Calculated properties

Task: estimate the r2SCAN meta-GGA result for orthorhombic GdB3O6 (gadolinium metaborate) (space group Ibam, orthorhombic).
Answer: density 4.72 g/cm³, energy above competing phases 6 meV/atom and cohesive energy 6.90 eV/atom

Task: estimate the r2SCAN meta-GGA result for orthorhombic Rb2ZnAlAs2Br (space group Cmme, orthorhombic).
Answer: density 4.21 g/cm³, energy above competing phases -1 meV/atom and cohesive energy 2.96 eV/atom

Task: estimate the r2SCAN meta-GGA result for tetragonal HgCdAs2P2 (space group P41, tetragonal).
Answer: density 5.78 g/cm³, energy above competing phases 39 meV/atom and cohesive energy 2.40 eV/atom

Q: What does r2SCAN+rVV10 give for CoMoTe4 (space group P3m1)?
A: The density is 7.58 g/cm³, the energy above competing phases is 37 meV/atom, the cohesive energy is 3.71 eV/atom and the states at Fermi level is 0.26 per eV per atom.

Q: What does GGA-PBEsol give for rhombohedral BiCuTeSe (space group R3m, rhombohedral)?
A: The density is 7.38 g/cm³, the energy above competing phases is 44 meV/atom and the states at Fermi level is 0.00 per eV per atom.

Task: estimate the r2SCAN+rVV10 result for NaDyS2 (space group R-3m).
Answer: density 4.67 g/cm³ and energy above competing phases -142 meV/atom

Task: estimate the r2SCAN+rVV10 result for monoclinic Pt(SO4)2 (platinum(IV) sulfate) (space group C2/m, monoclinic).
Answer: density 4.57 g/cm³, energy above competing phases -39 meV/atom and cohesive energy 4.26 eV/atom

Task: estimate the r2SCAN+rVV10 result for monoclinic K2Ge2Se3 (space group C2/m, monoclinic).
Answer: density 3.81 g/cm³, energy above competing phases 133 meV/atom and cohesive energy 3.32 eV/atom

Task: estimate the r2SCAN meta-GGA result for hexagonal V9CON7 (space group P-6m2, hexagonal).
Answer: density 6.29 g/cm³, energy above competing phases 53 meV/atom, cohesive energy 6.11 eV/atom and states at Fermi level 0.10 per eV per atom

Q: What does r2SCAN meta-GGA give for Al9Bi2Sb9 (space group R3m)?
A: The density is 4.83 g/cm³ and the cohesive energy is 3.20 eV/atom.

Task: estimate the r2SCAN meta-GGA result for orthorhombic Zr2Nb2MoN6 (space group Cmcm, orthorhombic).
Answer: density 7.18 g/cm³, energy above competing phases -90 meV/atom and cohesive energy 6.79 eV/atom

Task: estimate the r2SCAN meta-GGA result for rhombohedral MgAu4Zn3 (space group R3, rhombohedral).
Answer: density 12.83 g/cm³, energy above competing phases 7 meV/atom and states at Fermi level 0.26 per eV per atom